Relaxed structures from a DFT study of O on N's site beside O on N's site in free-standing monolayer h-BN

They can include metastable forms and reference structures, such as a clean host or a free molecule. Learned potentials proposed many of the starting structures, and made any amorphous part.

A slab (B81N79O2), relaxed in HSE06:
162
Lattice="22.4557 0 0 -11.2278 19.4472 0 0 0 16" pbc="T T F"
B 20.7 1.864 7.063
N 19.868 1.386 8.063
B 18.695 2.164 8.457
B 8.727 19.43 8.459
N 18.748 3.599 8.619
N 9.996 18.758 8.621
B 17.469 0.002 8.689
N 17.467 1.446 8.66
B 16.223 2.166 8.749
N 16.234 3.606 8.742
B 17.488 4.322 8.713
N 8.745 16.577 8.745
B 9.992 17.305 8.714
N 7.491 18.725 8.663
B 0.036 0.008 8.765
B 14.978 0.005 8.827
N 14.978 1.446 8.818
B 13.729 2.165 8.845
N 13.732 3.605 8.834
B -2.47 4.349 8.763
B 14.981 4.325 8.796
N -2.497 5.782 8.815
N 14.977 5.764 8.812
N 17.474 5.762 8.779
B -3.743 6.496 8.807
B 13.727 6.484 8.84
B 16.224 6.483 8.81
N -3.742 7.933 8.848
N 16.222 7.924 8.84
B 9.984 12.967 8.843
N 7.493 14.411 8.842
N 9.985 14.409 8.814
N 12.479 14.408 8.836
B -8.726 15.123 8.847
B 8.741 15.133 8.8
B 11.232 15.13 8.808
N -8.724 16.562 8.838
N 6.246 16.57 8.823
N 11.232 16.573 8.775
B -9.969 17.279 8.8
B 4.998 17.29 8.831
B 7.492 17.287 8.753
N -9.964 18.715 8.809
N 4.998 18.732 8.787
B 4.997 -0.001 8.903
B 7.491 0.002 8.92
B 9.987 0.004 8.918
B 12.483 0.004 8.892
O 0.088 1.371 8.896
N 2.501 1.433 8.892
N 4.992 1.44 8.91
N 7.488 1.443 8.919
N 9.985 1.444 8.91
N 12.482 1.445 8.88
B 1.238 2.122 8.904
B 3.743 2.157 8.909
B 6.239 2.161 8.916
B 8.736 2.163 8.912
B 11.233 2.164 8.892
N 1.198 3.572 8.929
N 3.724 3.596 8.924
N 6.231 3.601 8.918
N 8.732 3.603 8.907
N 11.232 3.604 8.882
O -1.263 3.712 8.887
B -0.038 4.332 8.902
B 2.461 4.302 8.927
B 4.977 4.318 8.922
B 7.481 4.321 8.911
B 9.982 4.323 8.892
B 12.481 4.324 8.858
N 2.482 5.748 8.929
N -0.004 5.771 8.898
N 4.983 5.758 8.924
N 7.482 5.762 8.909
N 9.981 5.763 8.887
N 12.479 5.764 8.856
B -1.247 6.497 8.872
B 1.245 6.484 8.918
B 3.733 6.473 8.928
B 6.233 6.479 8.916
B 8.732 6.482 8.896
B 11.23 6.483 8.872
N -1.246 7.934 8.895
N 1.248 7.925 8.926
N 3.739 7.917 8.929
N 6.236 7.92 8.914
N 8.733 7.923 8.892
N 11.229 7.924 8.871
N 13.726 7.924 8.852
B -4.989 8.65 8.854
B 0.003 8.65 8.918
B 2.496 8.644 8.931
B 4.988 8.64 8.922
B 7.484 8.642 8.901
B 9.981 8.643 8.879
B 12.477 8.644 8.863
B 14.974 8.644 8.853
B -2.494 8.652 8.881
N -4.988 10.089 8.876
N -2.492 10.091 8.901
N 0.004 10.089 8.929
N 2.499 10.085 8.935
N 4.992 10.082 8.92
N 7.487 10.084 8.895
N 9.982 10.084 8.873
N 12.478 10.085 8.865
N 14.973 10.085 8.866
B -6.235 10.807 8.875
B -3.74 10.809 8.892
B -1.243 10.81 8.919
B 1.253 10.808 8.935
B 3.746 10.805 8.928
B 6.24 10.804 8.903
B 8.735 10.805 8.877
B 11.23 10.805 8.864
B 13.725 10.805 8.866
N -6.234 12.247 8.883
N -3.738 12.249 8.9
N -1.242 12.249 8.924
N 1.254 12.249 8.937
N 3.748 12.247 8.925
N 6.243 12.247 8.894
N 8.736 12.247 8.862
N 11.231 12.246 8.853
N 13.726 12.246 8.865
B -7.481 12.965 8.873
B -4.986 12.967 8.894
B -2.49 12.969 8.913
B 0.006 12.969 8.931
B 2.502 12.968 8.93
B 4.996 12.967 8.904
B 7.49 12.969 8.866
B 12.478 12.967 8.851
N -7.479 14.405 8.872
N -4.984 14.407 8.9
N -2.488 14.409 8.918
N 0.007 14.41 8.93
N 2.503 14.409 8.924
N 4.998 14.409 8.89
B -6.231 15.125 8.888
B -3.736 15.128 8.913
B -1.241 15.129 8.926
B 1.255 15.13 8.925
B 3.75 15.129 8.9
B 6.245 15.129 8.853
N -6.23 16.565 8.891
N -3.735 16.568 8.919
N -1.24 16.57 8.928
N 1.256 16.571 8.918
N 3.751 16.571 8.88
B -7.476 17.283 8.869
B -4.983 17.287 8.909
B -2.488 17.289 8.925
B 0.008 17.291 8.922
B 2.503 17.291 8.892
N -7.475 18.723 8.881
N -4.983 18.728 8.914
N -2.488 18.73 8.925
N 0.007 18.731 8.916
N 2.504 18.732 8.876
B -8.72 19.44 8.863

A slab (B81N79O2, charge -1, net moment 1 μB), relaxed in HSE06:
162
Lattice="22.4557 0 0 -11.2278 19.4472 0 0 0 16" pbc="T T F"
O -1.228 3.757 7.134
N 8.708 16.51 7.133
B 9.96 17.229 7.134
N 9.939 18.626 7.138
B -0.012 4.386 7.222
N 0.005 5.824 7.179
N 2.49 5.782 7.238
B 1.255 6.517 7.203
N 1.25 7.958 7.22
N 7.472 14.373 7.223
N 9.978 14.374 7.213
B 8.722 15.089 7.182
N 11.223 16.533 7.242
B 7.481 17.257 7.238
B -1.24 6.526 7.259
B 3.736 6.486 7.303
N 3.742 7.931 7.276
N -1.246 7.964 7.283
B 4.99 8.639 7.315
B 0.003 8.674 7.264
B 2.498 8.661 7.255
N -0.003 10.113 7.314
N 2.494 10.101 7.284
N 4.988 10.08 7.303
N 7.486 10.066 7.336
B 1.247 10.824 7.319
B 3.743 10.809 7.302
B 6.237 10.791 7.308
B 8.736 10.784 7.334
N 3.737 12.248 7.323
N 6.232 12.228 7.287
N 8.732 12.22 7.279
N 11.231 12.223 7.348
B 7.481 12.942 7.261
B 9.982 12.944 7.277
B 4.987 12.959 7.308
N 4.981 14.396 7.319
B 6.232 15.109 7.27
B 11.225 15.109 7.27
N 6.227 16.544 7.291
N 7.482 18.687 7.347
N 1.207 3.65 7.363
B 2.457 4.336 7.368
B -2.429 4.354 7.371
N -2.476 5.799 7.366
N 4.978 5.759 7.411
B 6.229 6.47 7.431
N 6.236 7.913 7.368
N 8.737 7.906 7.445
B 7.486 8.627 7.383
B 9.988 8.624 7.448
B -2.494 8.669 7.379
N -2.498 10.109 7.409
N 9.986 10.062 7.388
B -1.251 10.828 7.383
B 11.234 10.786 7.4
N -1.255 12.267 7.437
N 1.242 12.263 7.37
B -0.006 12.984 7.431
B 2.492 12.975 7.367
B 12.476 12.954 7.393
N 2.489 14.414 7.414
N 12.473 14.389 7.374
B 3.741 15.128 7.391
N 3.742 16.566 7.448
B 4.998 17.281 7.419
B 12.439 17.302 7.442
B 8.749 19.378 7.412
B 4.953 4.316 7.533
N 7.48 5.752 7.516
B -3.72 6.495 7.469
B 8.734 6.466 7.513
N -3.733 7.939 7.452
N 11.24 7.904 7.51
N 16.239 7.91 7.55
B -4.98 8.649 7.503
B 12.49 8.624 7.511
B 14.988 8.629 7.543
N -4.988 10.092 7.5
N 12.484 10.065 7.463
N 14.979 10.074 7.517
B -6.237 10.808 7.515
B -3.746 10.822 7.472
B 13.729 10.793 7.481
N 13.724 12.234 7.461
N -6.242 12.25 7.523
N -3.75 12.263 7.505
B -5.001 12.982 7.538
B -2.504 12.985 7.499
B 14.963 12.971 7.504
N -7.498 14.411 7.526
N -0.008 14.422 7.492
B 1.243 15.138 7.484
B 13.705 15.135 7.472
N -8.761 16.572 7.524
N 1.245 16.576 7.547
B 2.501 17.291 7.536
N 5.01 18.718 7.522
B 6.278 19.431 7.522
B 11.101 19.409 7.525
N 3.698 3.612 7.564
N 6.211 3.603 7.625
N 18.833 3.575 7.608
B 7.468 4.312 7.598
B 9.986 4.309 7.634
B 17.562 4.286 7.628
N 9.988 5.749 7.576
N 12.498 5.746 7.618
N 15.008 5.743 7.632
N 17.511 5.743 7.568
B 11.243 6.463 7.569
B 13.753 6.461 7.604
B 16.258 6.461 7.586
N 13.741 7.905 7.557
N -5.006 14.422 7.581
N -2.507 14.424 7.555
B -6.26 15.145 7.588
B -3.76 15.144 7.601
B -1.258 15.142 7.556
N -1.258 16.581 7.615
B -7.531 17.312 7.649
B -0.004 17.296 7.61
N -10.048 18.73 7.587
N 2.509 18.729 7.605
B 3.773 19.441 7.604
B 7.453 0.008 7.728
B 9.972 0.004 7.692
B 12.488 0 7.654
N 7.456 1.448 7.72
N 9.979 1.444 7.702
N 12.501 1.44 7.685
N 15.03 1.433 7.665
N 17.577 1.42 7.658
B 13.772 2.148 7.682
B 16.317 2.135 7.675
B 18.915 2.098 7.715
B 3.645 2.169 7.74
B 6.187 2.162 7.702
B 8.716 2.158 7.694
B 11.242 2.154 7.689
N 8.727 3.598 7.651
N 11.245 3.594 7.669
N 13.766 3.589 7.684
N 16.293 3.582 7.688
B 12.507 4.304 7.66
B 15.032 4.298 7.672
N -6.269 16.585 7.652
N -3.764 16.583 7.66
B -5.023 17.304 7.692
B -2.513 17.3 7.664
N -5.029 18.743 7.742
N -2.513 18.739 7.704
N 0 18.735 7.659
B 2.393 0.031 7.777
B 4.929 0.014 7.764
N 20.139 1.315 7.81
N 4.927 1.456 7.751
N -7.55 18.751 7.754
N 2.379 1.482 7.893
B 1.118 2.304 7.964
B -0.759 1.366 8.069
O 0.043 2.204 8.867

A slab (B81N79O2, charge +2), relaxed in rev-vdW-DF2:
162
Lattice="22.5838 0 0 -11.2919 19.5581 0 0 0 16" pbc="T T F"
B 5.026 0 8
B 7.531 0.002 7.994
B 10.038 0.002 7.986
B 12.546 0.002 7.983
B 15.053 0.001 7.985
N 2.493 1.448 8.001
O -0.012 1.468 8
N 5.011 1.452 7.999
N 7.525 1.451 7.995
N 10.037 1.451 7.99
N 12.549 1.451 7.987
N 15.061 1.453 7.989
N 17.576 1.454 7.994
N 20.098 1.463 7.998
B 1.309 2.193 8
B 3.782 2.18 8
B 6.281 2.178 7.998
B 8.785 2.176 7.994
B 11.291 2.176 7.991
B 13.796 2.177 7.991
B 16.3 2.178 7.994
B 18.798 2.175 7.997
B 21.298 2.155 7.999
O -1.244 3.602 8
N 1.235 3.61 7.999
N 3.758 3.622 8
N 6.271 3.624 8
N 8.782 3.624 7.999
N 11.292 3.624 7.997
N 13.802 3.624 7.998
N 16.314 3.624 7.999
N 18.83 3.619 8
B 10.038 4.35 8
B 0.045 4.384 7.999
B 2.532 4.359 8
B 5.031 4.354 8.001
B 7.534 4.351 8.001
B 12.542 4.35 8.001
B 15.045 4.353 8.002
B 17.542 4.359 8.002
B 20.01 4.383 8.001
N -2.502 5.784 8.002
N -0.009 5.781 7.999
N 2.506 5.79 7.999
N 5.018 5.795 8.002
N 7.528 5.796 8.003
N 10.037 5.796 8.005
N 12.546 5.796 8.007
N 15.055 5.796 8.008
N 17.565 5.794 8.006
B -1.259 6.538 8.001
B 1.27 6.531 7.999
B 3.777 6.527 8
B 6.281 6.524 8.003
B 8.786 6.522 8.005
B 11.29 6.522 8.008
B 13.794 6.524 8.011
B 16.297 6.527 8.01
B 18.801 6.531 8.006
N -3.764 7.963 8.008
N -1.255 7.96 8.001
N 1.254 7.96 7.997
N 3.764 7.965 7.998
N 6.274 7.968 8.002
N 8.783 7.968 8.007
N 11.291 7.968 8.013
N 13.8 7.968 8.016
N 16.309 7.967 8.015
B -2.516 8.699 8.005
B 0.003 8.699 7.998
B 2.517 8.697 7.996
B 5.026 8.696 7.999
B 7.532 8.694 8.005
B 10.037 8.693 8.011
B 12.543 8.693 8.017
B 15.048 8.696 8.018
B 17.556 8.697 8.014
N -5.02 10.139 8.016
N -2.51 10.136 8.005
N 0 10.135 7.995
N 2.51 10.137 7.992
N 5.02 10.14 7.996
N 7.528 10.141 8.004
N 10.037 10.141 8.012
N 12.545 10.141 8.02
N 15.054 10.141 8.022
B -3.768 10.868 8.01
B -1.255 10.868 7.998
B 1.258 10.868 7.991
B 3.768 10.867 7.992
B 6.276 10.865 7.998
B 8.784 10.863 8.007
B 11.291 10.862 8.017
B 13.798 10.864 8.022
B 16.306 10.866 8.02
N -6.275 12.313 8.02
N -3.765 12.312 8.008
N -1.255 12.311 7.994
N 1.256 12.311 7.986
N 3.766 12.313 7.987
N 6.275 12.314 7.995
N 8.783 12.313 8.006
N 11.291 12.313 8.016
N 13.8 12.313 8.023
B -5.021 13.038 8.013
B -2.51 13.039 7.999
B 0.001 13.039 7.987
B 2.511 13.039 7.984
B 5.021 13.037 7.989
B 7.529 13.033 7.999
B 10.037 13.03 8.01
B 12.545 13.031 8.019
B 15.054 13.035 8.021
N -7.531 14.488 8.017
N -5.021 14.487 8.009
N -2.511 14.487 7.995
N 0.001 14.487 7.983
N 2.512 14.488 7.98
N 5.022 14.488 7.986
N 7.53 14.487 7.996
N 10.038 14.486 8.008
N 12.545 14.486 8.016
B -6.274 15.207 8.011
B -3.764 15.211 8
B -1.255 15.212 7.987
B 1.256 15.212 7.979
B 3.765 15.21 7.981
B 6.274 15.206 7.99
B 8.783 15.199 8.001
B 11.292 15.196 8.01
B 13.801 15.202 8.015
N -8.787 16.663 8.01
N -6.278 16.662 8.007
N -3.767 16.662 7.996
N -1.255 16.662 7.984
N 1.257 16.662 7.977
N 3.769 16.663 7.98
N 6.279 16.664 7.989
N 8.786 16.662 7.999
N 11.291 16.661 8.007
B -7.525 17.376 8.007
B -5.017 17.383 8
B -2.509 17.386 7.989
B 0 17.386 7.98
B 2.509 17.385 7.979
B 5.018 17.382 7.984
B 7.527 17.373 7.993
B 10.036 17.359 8.002
B 12.547 17.363 8.007
N -10.043 18.846 8.004
N -7.535 18.837 8.003
N -5.024 18.837 7.998
N -2.511 18.836 7.989
N 0.001 18.836 7.981
N 2.514 18.837 7.981
N 5.027 18.838 7.986
N 7.538 18.841 7.993
N 10.04 18.844 8
B -8.769 19.546 8.003
B 8.774 19.538 7.997
B 11.292 19.484 8.002
B 6.266 19.554 7.991

A slab (B81N79O2, charge +1, net moment 1 μB), relaxed in rev-vdW-DF2:
162
Lattice="22.5838 0 0 -11.2919 19.5581 0 0 0 16" pbc="T T F"
B 21.31 2.157 7.706
N 20.092 1.457 8.081
B 18.829 2.162 8.147
B 7.529 0.001 8.249
B 10.038 0.001 8.216
B 12.548 0.001 8.2
B 15.058 0.001 8.205
B 17.567 0.001 8.212
B 20.07 0.013 8.175
O 0.018 1.439 8.223
N 10.037 1.45 8.224
N 12.55 1.451 8.201
N 15.063 1.452 8.199
N 17.577 1.452 8.197
B 8.784 2.175 8.247
B 11.293 2.174 8.213
B 13.803 2.175 8.197
B 16.314 2.174 8.193
O -1.254 3.642 8.202
N 1.221 3.602 8.238
N 11.292 3.623 8.219
N 13.805 3.623 8.194
N 16.319 3.623 8.179
N 18.838 3.621 8.152
B 10.038 4.347 8.24
B 12.547 4.347 8.206
B 15.056 4.348 8.186
B 17.563 4.349 8.171
B 0.009 4.368 8.235
B 20.04 4.37 8.199
N -2.504 5.789 8.23
N 10.036 5.795 8.247
N 12.547 5.795 8.209
N 15.057 5.795 8.187
N 17.568 5.793 8.188
B -1.26 6.531 8.242
B 11.291 6.52 8.23
B 13.799 6.52 8.199
B 16.305 6.522 8.189
B 18.809 6.526 8.209
N -3.764 7.965 8.21
N -1.256 7.963 8.236
N 11.291 7.968 8.236
N 13.801 7.968 8.204
N 16.31 7.967 8.195
B -2.514 8.696 8.219
B 0.001 8.695 8.243
B 12.544 8.692 8.223
B 15.052 8.693 8.201
B 17.56 8.695 8.201
N -5.02 10.14 8.204
N -2.51 10.138 8.213
N 0 10.137 8.229
N 12.545 10.141 8.231
N 15.055 10.14 8.208
B -3.767 10.867 8.208
B -1.255 10.867 8.216
B 1.256 10.866 8.233
B 13.799 10.864 8.224
B 16.308 10.866 8.208
N -6.275 12.314 8.215
N -3.765 12.313 8.209
N -1.255 12.312 8.209
N 1.255 12.312 8.219
N 3.765 12.313 8.245
N 13.8 12.314 8.236
B -5.02 13.038 8.214
B -2.51 13.039 8.208
B 0.001 13.039 8.209
B 2.511 13.039 8.225
B 15.054 13.036 8.231
N -7.53 14.488 8.247
N -5.02 14.487 8.222
N -2.51 14.487 8.207
N 0.001 14.487 8.203
N 2.511 14.488 8.215
N 5.022 14.489 8.244
B -6.274 15.209 8.241
B -3.764 15.211 8.217
B -1.254 15.212 8.204
B 1.256 15.213 8.204
B 3.766 15.213 8.225
N -3.766 16.662 8.225
N -1.255 16.662 8.204
N 1.257 16.662 8.199
N 3.768 16.663 8.217
N 6.28 16.666 8.247
B -5.018 17.384 8.248
B -2.509 17.386 8.216
B 0.001 17.386 8.2
B 2.511 17.386 8.204
B 5.021 17.386 8.227
B 7.53 17.388 8.246
B 10.039 17.381 8.244
N -2.511 18.836 8.225
N 0.001 18.836 8.202
N 2.513 18.836 8.201
N 5.025 18.837 8.216
N 7.537 18.843 8.227
N 10.046 18.85 8.204
B 11.296 19.516 8.246
B 5.022 -0.001 8.284
N 2.495 1.446 8.29
N 5.01 1.45 8.291
N 7.524 1.45 8.261
B 1.279 2.17 8.252
B 3.769 2.175 8.29
B 6.275 2.175 8.281
N 3.75 3.619 8.283
N 6.267 3.622 8.286
N 8.78 3.623 8.256
B 2.507 4.345 8.265
B 5.019 4.348 8.287
B 7.528 4.348 8.275
N -0.009 5.784 8.257
N 2.5 5.784 8.273
N 5.013 5.792 8.288
N 7.525 5.794 8.28
B 1.259 6.522 8.266
B 3.765 6.519 8.282
B 6.275 6.52 8.286
B 8.783 6.52 8.267
N 1.252 7.96 8.261
N 3.761 7.962 8.28
N 6.271 7.966 8.286
N 8.781 7.967 8.27
B 2.511 8.693 8.265
B 5.02 8.692 8.282
B 7.529 8.693 8.28
B 10.037 8.692 8.256
N 2.509 10.137 8.252
N 5.018 10.139 8.274
N 7.527 10.14 8.279
N 10.036 10.141 8.262
B 3.766 10.866 8.257
B 6.274 10.866 8.276
B 8.782 10.865 8.273
B 11.291 10.864 8.252
N 6.274 12.315 8.27
N 8.783 12.315 8.275
N 11.291 12.314 8.261
B 5.02 13.039 8.253
B 7.529 13.039 8.273
B 10.037 13.036 8.271
B 12.545 13.035 8.256
N 7.531 14.491 8.268
N 10.038 14.489 8.273
N 12.545 14.488 8.269
B 6.276 15.213 8.254
B 8.784 15.211 8.267
B 11.291 15.206 8.274
B 13.801 15.206 8.267
N -8.785 16.662 8.284
N -6.276 16.661 8.258
N 8.788 16.668 8.254
N 11.292 16.664 8.273
B -7.527 17.379 8.28
B 12.546 17.372 8.286
N -10.04 18.841 8.293
N -7.532 18.835 8.293
N -5.022 18.836 8.262
B -8.775 19.548 8.294

A slab (B81N79O2), relaxed in rev-vdW-DF2:
162
Lattice="22.5838 0 0 -11.2919 19.5581 0 0 0 16" pbc="T T F"
B 10.007 17.285 7.196
N 9.985 18.706 7.164
N 10.032 14.447 7.337
B 8.766 15.154 7.325
B 11.287 15.174 7.337
N 8.752 16.587 7.255
N 11.282 16.617 7.264
O -1.208 3.777 7.373
B 10.038 13.005 7.427
N 7.512 14.447 7.404
N 12.543 14.467 7.435
N 6.259 16.63 7.45
B 7.513 17.334 7.364
B 12.506 17.39 7.409
N 7.518 18.779 7.447
B 8.776 19.462 7.445
B 11.157 19.495 7.364
B -2.44 4.386 7.541
B 0 4.432 7.535
N 0.016 5.864 7.502
B -1.243 6.572 7.513
B 1.272 6.569 7.534
N -1.249 8.011 7.531
N 1.263 8.009 7.536
B 0.006 8.73 7.541
B 8.788 10.842 7.542
N 6.268 12.297 7.521
N 8.782 12.286 7.47
N 11.296 12.289 7.482
B 5.015 13.03 7.539
B 7.523 13.007 7.464
B 12.547 13.019 7.489
N 5.008 14.475 7.525
B 6.263 15.184 7.453
B 13.781 15.217 7.507
N -8.82 16.673 7.523
N -10.121 18.855 7.492
N -2.484 5.83 7.556
N 2.517 5.833 7.572
B -3.742 6.534 7.624
B 3.773 6.541 7.613
N -3.753 7.984 7.617
N 3.77 7.986 7.587
N 6.278 7.964 7.64
B -5.01 8.7 7.644
B -2.508 8.722 7.58
B 2.519 8.719 7.562
B 5.027 8.697 7.603
B 7.536 8.68 7.63
B 10.05 8.673 7.644
N 5.02 10.142 7.581
N 7.532 10.125 7.577
N 10.046 10.119 7.577
N 12.558 10.122 7.604
N 15.065 10.131 7.635
N -5.017 10.151 7.636
N -2.513 10.168 7.6
N -0.001 10.173 7.57
N 2.51 10.163 7.571
B 11.3 10.843 7.554
B -6.273 10.871 7.632
B -3.77 10.887 7.626
B -1.259 10.894 7.597
B 1.255 10.89 7.58
B 3.767 10.874 7.575
B 6.276 10.853 7.56
B 13.809 10.852 7.599
N -6.28 12.323 7.622
N -3.775 12.336 7.643
N -1.264 12.34 7.628
N 1.248 12.335 7.605
N 3.759 12.319 7.573
N 13.803 12.303 7.557
B 15.047 13.044 7.585
B -5.032 13.058 7.644
B -0.008 13.061 7.633
B 2.505 13.05 7.598
N -7.546 14.497 7.58
N 2.502 14.497 7.618
B -6.3 15.234 7.644
B 3.759 15.212 7.584
N 3.762 16.66 7.616
B 5.021 17.374 7.571
N 5.038 18.824 7.65
B 6.304 19.536 7.628
N 17.674 1.427 7.744
N 18.939 3.59 7.703
N 1.239 3.7 7.721
B 17.652 4.315 7.727
B 2.504 4.393 7.681
N 5.017 5.801 7.69
N 7.531 5.79 7.744
N 15.095 5.775 7.747
N 17.612 5.775 7.687
B 6.277 6.517 7.692
B 8.792 6.507 7.726
B 11.312 6.502 7.737
B 13.832 6.5 7.735
B 16.348 6.5 7.705
N 11.308 7.95 7.682
N 13.822 7.95 7.691
N 8.792 7.954 7.668
N 16.332 7.955 7.675
B 12.564 8.673 7.66
B 15.074 8.679 7.668
B -2.522 13.063 7.653
N -5.041 14.509 7.666
N -2.527 14.511 7.688
N -0.011 14.507 7.669
B -3.786 15.234 7.702
B -1.269 15.232 7.702
B 1.247 15.225 7.664
N -6.315 16.687 7.69
N -3.794 16.683 7.749
N -1.271 16.679 7.746
N 1.249 16.672 7.705
B -7.58 17.413 7.66
B -0.008 17.397 7.75
B 2.511 17.389 7.69
N 2.522 18.837 7.741
B 3.789 19.552 7.729
B 2.403 0.035 7.786
B 4.956 0.018 7.837
B 7.494 0.011 7.834
B 10.027 0.006 7.817
B 12.556 0.002 7.785
N 20.238 1.31 7.802
N 12.572 1.449 7.811
N 15.114 1.442 7.776
N 7.5 1.458 7.85
N 10.036 1.453 7.834
B 18.992 2.118 7.777
B 6.235 2.179 7.85
B 8.771 2.173 7.838
B 11.307 2.168 7.824
B 13.846 2.162 7.8
B 16.398 2.151 7.771
N 3.735 3.642 7.81
N 6.256 3.627 7.82
N 8.782 3.62 7.82
N 11.312 3.615 7.815
N 13.846 3.61 7.802
N 16.385 3.602 7.78
B 7.523 4.342 7.797
B 10.049 4.336 7.801
B 12.579 4.331 7.796
B 15.113 4.325 7.78
B 5.003 4.354 7.774
N 10.051 5.783 7.76
N 12.573 5.779 7.762
B -5.057 17.406 7.758
B -2.532 17.402 7.774
N -2.532 18.849 7.815
N -0.003 18.844 7.789
N -7.61 18.867 7.774
N -5.067 18.854 7.82
N 4.959 1.467 7.871
B 3.692 2.191 7.899
B 21.737 1.379 7.955
N 2.399 1.488 8.019
B 1.204 2.334 8.189
O -0.025 2.047 8.836

A slab (B81N79O2, charge -1, net moment 1 μB), relaxed in rev-vdW-DF2:
162
Lattice="22.5838 0 0 -11.2919 19.5581 0 0 0 16" pbc="T T F"
B 8.773 15.177 7.142
N 8.758 16.607 7.107
B 10.018 17.329 7.117
N 9.997 18.735 7.137
O -1.233 3.772 7.175
N 0.006 5.856 7.201
B 1.262 6.554 7.21
N 1.258 8.003 7.21
B 2.513 8.711 7.228
N 5.017 10.138 7.249
N 2.508 10.16 7.24
B 3.764 10.872 7.246
B 6.274 10.854 7.25
N 6.267 12.3 7.222
N 8.783 12.291 7.226
B 5.015 13.035 7.244
B 7.525 13.017 7.202
B 10.04 13.019 7.235
N 7.515 14.458 7.171
N 10.036 14.458 7.176
B 6.267 15.197 7.221
B 11.291 15.197 7.248
N 11.288 16.631 7.229
B 7.524 17.357 7.214
B -0.011 4.411 7.258
N 2.505 5.816 7.25
B 3.759 6.524 7.3
B -1.247 6.563 7.278
N -1.253 8.009 7.288
N 3.764 7.977 7.252
N 6.273 7.959 7.34
B 0.003 8.724 7.254
B 5.019 8.689 7.278
B 7.53 8.677 7.349
N 7.53 10.125 7.285
N -0.003 10.171 7.289
B 8.787 10.847 7.286
B 1.253 10.887 7.279
N 1.249 12.334 7.324
N 3.758 12.319 7.261
N 11.296 12.294 7.316
B 2.506 13.051 7.313
N 5.009 14.48 7.261
B 3.762 15.216 7.344
N 6.262 16.641 7.256
N 7.525 18.795 7.339
N 1.217 3.674 7.411
B -2.444 4.378 7.404
B 2.474 4.364 7.396
N -2.489 5.831 7.395
N 5.008 5.793 7.414
B 6.266 6.509 7.424
N 8.787 7.952 7.424
B -2.508 8.718 7.384
B 10.046 8.674 7.427
N 10.044 10.121 7.353
N 12.556 10.124 7.449
N -2.512 10.167 7.403
B 11.299 10.849 7.372
B -1.258 10.891 7.364
N -1.262 12.338 7.413
B 12.547 13.03 7.374
B -0.006 13.059 7.397
N 2.502 14.497 7.365
N 12.545 14.473 7.359
N 3.763 16.661 7.416
B 5.026 17.381 7.393
B 12.509 17.404 7.44
B 8.797 19.488 7.408
N 7.524 5.787 7.519
B -3.741 6.532 7.494
B 8.785 6.505 7.51
N -3.754 7.985 7.468
N 11.304 7.95 7.503
B -5.008 8.699 7.516
B 12.561 8.675 7.506
N 15.064 10.133 7.518
N -5.016 10.151 7.505
B -6.272 10.871 7.517
B -3.767 10.885 7.47
B 13.808 10.857 7.473
N -6.278 12.322 7.523
N -3.772 12.334 7.5
N 13.803 12.305 7.451
B 15.048 13.047 7.501
B -5.029 13.057 7.537
B -2.518 13.06 7.486
N -7.541 14.495 7.527
N -2.521 14.508 7.546
N -0.008 14.506 7.462
B -1.265 15.23 7.541
B 1.25 15.225 7.451
B 13.783 15.224 7.469
N -8.812 16.67 7.529
N 1.252 16.671 7.527
B 2.515 17.39 7.519
N 5.038 18.825 7.516
B 6.313 19.542 7.523
B 11.164 19.523 7.518
N 3.721 3.635 7.592
N 6.247 3.625 7.65
N 18.939 3.595 7.638
B 4.983 4.343 7.552
B 7.512 4.339 7.617
N 10.046 5.783 7.586
N 12.57 5.78 7.636
N 17.612 5.777 7.596
B 11.308 6.502 7.576
B 13.832 6.5 7.621
B 16.351 6.499 7.61
N 13.82 7.951 7.564
N 16.331 7.957 7.566
B 15.074 8.68 7.552
N -5.034 14.505 7.583
B -6.296 15.233 7.594
B -3.781 15.232 7.603
N -1.265 16.676 7.612
B -0.004 17.395 7.607
N -10.108 18.842 7.592
N 2.523 18.836 7.605
B 3.795 19.552 7.609
B 10.029 0.005 7.714
B 12.56 0 7.667
N 12.573 1.448 7.709
N 15.116 1.441 7.684
N 17.677 1.428 7.674
N 10.036 1.453 7.73
B 16.409 2.148 7.698
B 19.021 2.11 7.736
B 6.224 2.176 7.732
B 8.767 2.172 7.724
B 11.307 2.167 7.717
B 13.85 2.161 7.707
N 8.777 3.62 7.676
N 11.309 3.616 7.697
N 13.845 3.611 7.713
N 16.386 3.603 7.717
B 10.043 4.335 7.656
B 12.578 4.33 7.685
B 15.117 4.323 7.7
B 17.661 4.311 7.658
N 15.093 5.777 7.657
N -6.305 16.68 7.665
N -3.785 16.678 7.67
B -7.574 17.412 7.664
B -5.051 17.403 7.71
B -2.527 17.399 7.674
N -2.527 18.846 7.725
N 0 18.842 7.671
B 2.407 0.032 7.801
B 4.957 0.015 7.792
B 7.496 0.009 7.755
N 20.253 1.32 7.82
N 4.956 1.465 7.782
N 7.499 1.458 7.751
B 3.669 2.184 7.771
N -7.594 18.859 7.777
N -5.058 18.85 7.768
N 2.395 1.492 7.924
B 1.134 2.319 8
B -0.771 1.37 8.076
O 0.036 2.199 8.893
